Simulation summary

NbWCo4 [F-43m], neutral antisite W on the Co sublattice (WCo), 24-atom cell; DFT (PBEsol); density of states within about 0.4 eV of the Fermi energy 1.440 states/eV per atom; highest spin magnetic moment among all atomic sites 0.002 μB
TaSiC2 [P63mc], neutral antisite Ta on the Si sublattice (TaSi), 32-atom cell; DFT (PBE); density of states within about 0.4 eV of the Fermi energy 0.371 states/eV per atom